First-principles data

Q: What does r2SCAN give for K2Ge2F4ICl in Pm?
A: The computed band gap is 3.7 eV.

Q: What does SG4 give for rock-salt InP in Fm-3m?
A: The density of states within about 0.4 eV of the Fermi level is 0.497 states/eV per atom.

Task: estimate the HSEsol result for the Hf-Ni-Al compound Hf₂NiAl₃ in P6₃/mmc, no. 194.
Answer: density of states within about 0.4 eV of the Fermi level 0.607 states/eV per atom

Q: What does TPSS give for the (010) surface of IrN2 in P21/c (4.9 Å film) (remark: doubtful)?
A: The work function is 5.6 eV.

Task: estimate the LAK result for neutral V_{Pb} in lead hafnate in R3m, no. 160 (35-atom supercell, elemental reference states) (remark: doubtful: it includes the strain energy of another functional's geometry).
Answer: formation energy 5.5 eV

Task: estimate the PBEsol result for neutral Hᵢ in niobium nitride Nb₃N₂ in R-3c, no. 167 (supercell of 40 atoms).
Answer: density of states within about 0.4 eV of the Fermi level 0.460 states/eV per atom

Q: What does PBEsol give for the titanium germanide Ti₂Ge in P-62m, no. 189?
A: The density of states within about 0.2 eV of the Fermi level is 0.591 states/eV per atom.

Q: What does SCAN+rVV10 give for neutral C_{Ge} (next to 2 C) in ordered Ge₀.₄Si₀.₆C in Imm2, no. 44 (50-atom supercell, elemental reference states) (remark: doubtful: it includes the strain energy of another functional's geometry)?
A: The formation energy is 0.3 eV.